Calculations on the CrO2Cl + SiH3Cl abstraction channel of the gas-phase CrO2Cl2 + SiH3 reaction with ωB97M-V//ωB97X-D3(BJ) yield an Eckart tunnelling factor κ at 100 °C for the highest TS of 1, an Eckart tunnelling factor κ at 200 °C for the highest TS of 1, an Eckart tunnelling factor κ at 300 °C for the highest TS of 1 and an Eckart tunnelling factor κ at 400 °C for the highest TS of 1.
With harmonic transition-state theory on r2SCAN+rVV10//rev-vdW-DF2, we obtain for the reaction SiH2I2* → SiH2I* + I* on Si-terminated TaSi2(10-12) precovered with 7.9 CH3O per nm² (1.53 nm² cell) (remark: the same calculation in rev-vdW-DF2 missed its lab check on clean surfaces' barriers; the surface itself rearranges; the layer rearranges into a lower form than its reference; an adsorbed state may be short-lived; it may split as it lands; the layer has a lower arrangement that the search missed; counts from the reactant's rearranged layer; the top may be too high, as its layer is in a higher form than the reactant's; the search may have missed a lower arrangement of the layer; may include a further rebuilding of the surface; the barrier may be far too high, as the top wasn't joined to the reactant; no saddle, as the path falls straight to the products; further bonds break past the saddle) a log10 of the forward rate constant in s⁻¹ at 200 °C of -1.4, a log10 of the forward rate constant in s⁻¹ at 300 °C of 0.8 and a log10 of the forward rate constant in s⁻¹ at 400 °C of 2.4.